Computed values

r²SCAN run on α-quartz SiO2 (P3221, no. 154), Al–Mg defect pair (Al_Si–Mg_Si), q = -1 (remark: such values missed their lab check) finished: O 1s XPS binding energy shift from the pristine host (initial-state approximation, one atom 3.1 Å away from the defect center) = -2.73 eV, Si 2p XPS binding energy shift from the pristine host (initial-state approximation, one atom 3.5 Å away from the defect center) = -1.19 eV, O 1s XPS binding energy shift from the pristine host (initial-state approximation, one atom 3.5 Å away from the defect center) = -0.40 eV, Si 2p XPS binding energy shift from the pristine host (initial-state approximation, one atom 3.8 Å away from the defect center) = -0.88 eV, Si 2p binding energy shift from the defect-free crystal in the initial-state approximation, for one atom 3.9 Å from the defect centre (lower value of 2 site types at this distance) = -1.63 eV, initial-state ΔEB(Si 2p) w.r.t. perfect crystal (one atom at r = 3.9 Å from defect center, higher-valued of 2 site types at this r) = -1.10 eV
r²SCAN run on baddeleyite-type HfO2, Sn–Sn defect pair (Sn_Hf–Sn_Hf), q = 0 (remark: such values missed their lab check) finished: O 1s XPS binding energy shift from the pristine host (initial-state approximation, one atom 1.2 Å away from the defect center) = 0.18 eV, O 1s XPS binding energy shift from the pristine host (initial-state approximation, one atom 1.5 Å away from the defect center) = -0.11 eV, O 1s XPS binding energy shift from the pristine host (initial-state approximation, one atom 2.5 Å away from the defect center) = 0.08 eV, O 1s XPS binding energy shift from the pristine host (initial-state approximation, one atom 2.6 Å away from the defect center) = 0.24 eV, initial-state O 1s BE shift vs. the perfect crystal (avg. of 2 atoms, 2.8 Å from defect center) = 0.09 eV, initial-state O 1s BE shift vs. the perfect crystal (avg. of 2 atoms, 3.1 Å from defect center) = 0.11 eV
r²SCAN run on alpha-Al2O3, Si–vacancy defect pair (Si_Al–V_O), q = +1 (remark: such values missed their lab check) finished: O 1s XPS binding energy shift from the pristine host (initial-state approximation, one atom 3.0 Å away from the defect center) = 0.42 eV, O 1s XPS binding energy shift from the pristine host (initial-state approximation, one atom 3.2 Å away from the defect center) = 0.65 eV, O 1s XPS binding energy shift from the pristine host (initial-state approximation, one atom 3.4 Å away from the defect center) = 0.59 eV
r²SCAN run on HfZrO4 (Pc, no. 7), N substituting for O, ferroelectric orthorhombic phase with alternating (001) planes of Hf and Zr, q = -1, at the O site neighboring 2 Hf at 2.12–2.24 Å and 2 Zr at 2.15–2.26 Å (remark: such values missed their lab check) finished: O 1s XPS binding energy shift from the pristine host (initial-state approximation, one atom 3.4 Å away from the defect center) = -0.16 eV, O 1s binding energy shift from the defect-free crystal in the initial-state approximation, for one atom 3.5 Å from the defect centre (lower value of 2 site types at this distance) = -0.16 eV, initial-state ΔEB(O 1s) w.r.t. perfect crystal (one atom at r = 3.5 Å from defect center, higher-valued of 2 site types at this r) = -0.10 eV, O 1s XPS binding energy shift from the pristine host (initial-state approximation, one atom 3.7 Å away from the defect center) = -0.22 eV, O 1s XPS binding energy shift from the pristine host (initial-state approximation, one atom 4.2 Å away from the defect center) = -0.24 eV, O 1s XPS binding energy shift from the pristine host (initial-state approximation, one atom 4.3 Å away from the defect center) = -0.24 eV
r²SCAN run on m-ZrO2, Al–vacancy defect pair (Al_Zr–V_O), q = -1, 4-fold coordinated O site, host O–Zr bond lengths 2.15–2.27 Å (remark: such values missed their lab check) finished: O 1s XPS binding energy shift from the pristine host (initial-state approximation, one atom 1.9 Å away from the defect center) = -0.41 eV, O 1s XPS binding energy shift from the pristine host (initial-state approximation, one atom 2.0 Å away from the defect center) = -0.40 eV, initial-state O 1s BE shift vs. the perfect crystal (avg. of 2 atoms, 2.2 Å from defect center) = -0.37 eV, O 1s binding energy shift from the defect-free crystal in the initial-state approximation, for one atom 3.0 Å from the defect centre (lower value of 2 site types at this distance) = -0.37 eV, initial-state ΔEB(O 1s) w.r.t. perfect crystal (one atom at r = 3.0 Å from defect center, higher-valued of 2 site types at this r) = -0.15 eV, O 1s XPS binding energy shift from the pristine host (initial-state approximation, one atom 3.1 Å away from the defect center) = -0.20 eV
r²SCAN run on ZnO, interstitial H, q = +1 (remark: such values missed their lab check) finished: O 1s XPS binding energy shift from the pristine host (initial-state approximation, one atom 1.0 Å away from the defect center) = 1.69 eV, initial-state O 1s BE shift vs. the perfect crystal (avg. of 3 atoms, 2.7 Å from defect center) = 0.58 eV, initial-state O 1s BE shift vs. the perfect crystal (avg. of 6 atoms, 3.3 Å from defect center) = 0.40 eV, O 1s XPS binding energy shift from the pristine host (initial-state approximation, one atom 4.3 Å away from the defect center) = 0.69 eV
r²SCAN run on rutile SnO2, N–Nb defect pair (N_O–Nb_Sn), q = 0 (remark: such values missed their lab check) finished: initial-state O 1s BE shift vs. the perfect crystal (avg. of 2 atoms, 3.8 Å from defect center) = -0.07 eV
r²SCAN run on InGaZnO4 (P2/m, no. 10), Al–Li defect pair (Al_Ga–Li_Zn), net charge -1, row-wise ordering of Ga and Zn atoms (remark: such values missed their lab check) finished: O 1s binding energy shift from the defect-free crystal in the initial-state approximation, for one atom 3.3 Å from the defect centre (lower value of 2 site types at this distance) = -0.79 eV, initial-state ΔEB(O 1s) w.r.t. perfect crystal (one atom at r = 3.3 Å from defect center, higher-valued of 2 site types at this r) = -0.57 eV